First-principles data

At the rev-vdW-DF2 level, an ordered monolayer of the sulfonic acid C8H18O3S (R-SO3H → RSO3* + H*, R = octyl, H* on a surface anion) on bare α-Al2O3(1-102) (2.74 molecules per nm², 2 per cell) (remark: this kind of calculation missed its lab check; such tilts were far too large) shows an average tail tilt angle from the surface normal of 61 deg. According to rev-vdW-DF2, an ordered monolayer of the carboxylic acid C8H8O2 (R-COOH → RCOO* + H*, R = benzyl, H* on a surface anion) on unpassivated (10-10) face of wurtzite ZnO (2.39 molecules per nm², 2 per cell) (remark: this kind of calculation missed its lab check; such tilts were far too large) has an average tail tilt angle from the surface normal of 89.5 deg.